Calculated properties

We ran PBEsol on Ir4Mn (C2/m) and found that its lattice constant a is 4.662 angstrom, its unit-cell edge length b is 2.690 angstrom, its lattice parameter c is 10.96 angstrom, its ρ_calc is 20.11 g cm⁻³, its mean nearest-neighbour distance is 2.621 angstrom and its β (conventional cell) is 98.12 °.
We ran HSE06+D3 on B2ClBr5 (Pm) (pressure: 2 GPa) and found that its lattice constant a is 6.154 angstrom, its unit-cell edge length b is 6.462 angstrom, its lattice parameter c is 6.180 angstrom, its ρ_calc is 3.555 g cm⁻³, its mean nearest-neighbour distance is 1.846 angstrom and its smallest first-neighbour distance of boron is 1.724 angstrom.
We ran r2SCAN on InZn2Sb2 (I4/mmm) (-1.2% isotropic strain within the (110) plane) and found that its lattice constant a is 4.055 angstrom, its lattice parameter c is 15.33 angstrom, its ρ_calc is 6.447 g cm⁻³, its mean nearest-neighbour distance is 2.873 angstrom, its smallest first-neighbour distance of antimony is 2.724 angstrom and its maximum first-shell bond length around antimony is 2.724 angstrom.
We ran r2SCAN on Al4Cu2Fe (R3m) and found that its lattice constant a is 4.076 angstrom, its lattice parameter c is 39.71 angstrom, its ρ_calc is 5.073 g cm⁻³, its mean nearest-neighbour distance is 2.440 angstrom and its minimum nearest-neighbour distance for Cu is 2.394 angstrom.
We ran PBEsol on Zn2Au5Mg (I4/mmm) (remark: doubtful) and found that its lattice constant a is 4.186 angstrom and its lattice parameter c is 14.71 angstrom.
We ran HSE06 on Al6N5As (R3) (+0.5% biaxial strain in the (0001) plane) and found that its lattice constant a is 5.657 angstrom, its lattice parameter c is 15.62 angstrom, its ρ_calc is 3.531 g cm⁻³, its mean nearest-neighbour distance is 1.946 angstrom, its smallest first-neighbour distance of arsenic is 2.284 angstrom and its maximum first-shell bond length around arsenic is 2.297 angstrom.
When Cs2SiH6 (Fm-3m) is calculated with HSE06, the lattice constant a is 8.537 angstrom, the ρ_calc is 3.202 g cm⁻³ and the mean nearest-neighbour distance is 1.930 angstrom.
When CdCr2C (Cm) (spin spiral with a rotation angle of 120°) is calculated with PBEsol, the lattice constant a is 4.966 angstrom, the unit-cell edge length b is 2.868 angstrom, the lattice parameter c is 6.914 angstrom, the ρ_calc is 7.935 g cm⁻³ and the mean nearest-neighbour distance is 2.171 angstrom.